DFT results

Formula, Symmetry, Method, Density ρ [g/cm³], ⟨d_NN⟩ [Å], a-axis length [Å], Cell length c [Å], Mean bond length between the Mg site and its 6 nearest neighbours [Å]
Mg2SnSe3, P-3m1, PBE, 4.786, 2.819, 4.024, 9.999, 2.788